Calculated properties

When Nb8Fe (Fmmm) is calculated with TASK, the density of states within about 0.2 eV of the Fermi energy is 0.926 states/eV per atom.

We ran DFT-HSE06 on Ti2NbIn (P4/mmm) and found that its density of states within about 0.2 eV of the Fermi energy is 0.666 states/eV per atom and its average electron speed at the Fermi level is 4.331 10⁵ m/s.